We ran DFT (PBEsol) on Ba5Ti4O13 (Ruddlesden-Popper) (stress-free, space group Fmm2, the ideal Ruddlesden-Popper cell's axes a ≤ b) (remark: not checked against measurements; the cell is polar, so this may be a frozen ferroelectric's response) and found that its ionic polarisation using formal charges is 16.6 μC/cm2.

When RP-phase Sr4Ti3O10 co-doped with 2 K at the Sr site and 2 Ta at the Ti site per 2 f.u. (lowest arrangement found, stress-free, space group C2, the ideal Ruddlesden-Popper cell's axes a ≤ b) is calculated with DFT (PBEsol) (remark: not checked against measurements; the Ruddlesden-Popper cell can't hold tilts that may lower it; the cell is polar, so this may be a frozen ferroelectric's response; includes local shifts around the defects), the ionic polarisation using formal charges is 6.7 μC/cm2.